Simulation summary

With r²SCAN, we obtain for KIrF5 (space group C2/c) a hole effective mass along the c axis of 1.9 m₀ and a hole effective mass perpendicular to the bc plane of 47 m₀.
With r²SCAN, we obtain for Y4RuAg (space group F-43m) a reflectivity at 450 nm of 58 %, a reflectivity at 550 nm of 58 %, a reflectivity at 633 nm of 53 % and a reflectivity at 650 nm of 52 %.
With r²SCAN, we obtain for CaSn2 (space group Cmmm) an average QTAIM charge of Ca of 1.31 e and an average QTAIM charge of Sn of -0.66 e.
Calculations on KGe2V3O9 (space group P63/mmc) with r2SCAN+U yield a calculated direct gap E_g^dir of 1.45 eV.